When layered LiNbO2 (+0.5% biaxial strain parallel to (11-20)) is calculated with GLLB-SC, the theoretical bandgap is 2.3 eV. When TaNbO5 in P21/m is calculated with DFT-PBE, the average electron effective mass is 0.58 mₑ. We ran DFT-PBE on HfWO4 in P2_1, #4 (remark: doubtful) and found that its shortest Hf–X distance (X in the first shell) is 2.042 Å. We ran PET-OMAD-S (machine-learned potential) on ordered Hf0.5Zr0.5O2 in P-4m2, #115 and found that its lowest optical phonon frequency at Γ (imaginary shown as negative) is 99.49 1/cm.